Simulation summary

compound & case & method & remark & segregation energy E$_{seg}$ relative to the centre of the film (negative if favourable) [eV per La] \\
\hline
free-standing ZrO$_2$ slab (parent phase: antipolar orthorhombic Pbca, orientation: (001), cation layers: 6) & indexed on a 10.1 × 5.3 × 5.1 Å cell, clean surfaces, 1 La substituting for Zr and 1 interstitial H per 53 Å² cell, dopants in the subsurface cation layer & LDA on r2SCAN+rVV10 geometries & the same calculation in r2SCAN+rVV10 missed its lab check; includes a rearrangement of a face with the dopants in the middle & -0.721 \\
freestanding ($\bar{1}$11)-oriented monoclinic Hf$_{0.5}$Zr$_{0.5}$O$_2$ (P21/c) thin film with a thickness of 6 cation layers & Hf and Zr in alternate planes, with 2 H2O taken up on each face, doped with 2 La for Hf and 1 O vacancy per 44 Å² cell, dopants in the second cation layer at the face with the higher vacuum level before doping & PBEsol on r2SCAN+rVV10 geometries & the same calculation in r2SCAN+rVV10 missed its lab check & -0.193 \\
self-supporting (101)-cut sheet of tetragonal anatase (I41/amd) TiO$_2$ made up of 6 layers of cations & 2×1 cell with bare faces: 1 La substituted for Ti, 1 H_i, 39 Å² cell, dopant layer = 2nd cation layer from the surface & LDA on r2SCAN+rVV10 geometries & the same calculation in r2SCAN+rVV10 missed its lab check & -0.123 \\